Calculated properties

According to r2SCAN+rVV10, Rb2InSb2 (space group C2/m) has a volume-normalised absorption cross-section of a small spherical particle in water over 400–700 nm of 11 μm²/μm³ and a volume-normalised absorption cross-section of a small spherical particle in water over 700–1350 nm of 3.1 μm²/μm³. At the r2SCAN+U level, Hf1 Mn2 O8 W1 (space group Cmmm, No. 65) shows a hole effective mass along the b axis of 0.64 m0, a hole effective mass along the a axis of 4.5 m0 and a hole effective mass along [001] of 4.7 m0.